Calculated properties

crystal; space group; theory; remark; magnetic moment [μB/atom]
Ti3SnO7; P21; r2SCAN meta-GGA; -; 0.00
Cu5S4; I-42m; r2SCAN meta-GGA; -; 0.00
Li3Ir2Al3; R3m; r2SCAN meta-GGA; -; 0.00
Ca2LaAgF8; I4/mmm; r2SCAN meta-GGA; -; 0.00
Mn3Al4; I4/mmm; revTPSS; the magnetic order is undecided; 0.07
Ca32Ti7MoN32; P1; r2SCANh; the magnetic order is undecided; 0.03
Ag3BiO3; I41; r2SCAN meta-GGA; -; 0.00
Sc3IrSi3; Pnma; r2SCAN meta-GGA; -; 0.00
V4Ge2C; Pbam; r2SCAN meta-GGA; -; 0.00
Ba3Ga5; P63/mmc; r2SCAN meta-GGA; -; 0.00
TaXe8I7F56; I4; r2SCAN+rVV10; -; 0.00
CoAlO3; P21/m; r2SCAN+U+rVV10; -; 0.00